DFT results

crystal  space group  system  method  bulk modulus [GPa]
Zn<sub>4</sub>O<sub>3</sub>Te  I-42m  -  MACE-MPA-0 (machine-learned potential)  87
intermetallic Cr<sub>5</sub>W<sub>4</sub>  P-3m1  -  PET-OMat-S (machine-learned potential)  259
antifluorite Rb2O  Fm-3m  -  HSE06  27
lutetium scandium indium nitride (Lu<sub>2</sub>ScInN)  P4/mmm  at the lattice parameters of Y<sub>2</sub>ScInN  BEEF-vdW  75
TiSn<sub>3</sub>S<sub>6</sub>Se<sub>2</sub>  R-3m  -  PET-OMAD-S (machine-learned potential)  38
cesium gallium chloride (CsGaCl<sub>3</sub>)  Pm-3m  initial structure: P1  r²SCAN  35
Sc2FeGa4Sn2  I4/mmm  -  r²SCAN  87
AgSc<sub>2</sub>AsSe<sub>2</sub>  I-4m2  -  PBEsol  56
intermetallic Ba<sub>2</sub>Cu<sub>3</sub>  R-3m  -  MACE-MPA-0 (machine-learned potential)  26
Sn<sub>4</sub>PbSiN<sub>2</sub>  P2/m  -  r²SCAN  66
ordered Hf<sub>0.5</sub>Ti<sub>1.5</sub>P  I4mm  -  PBEsol  167
FrK2Ag3Sb2  R-3m  -  PET-MAD-S 1.6 (machine-learned potential)  20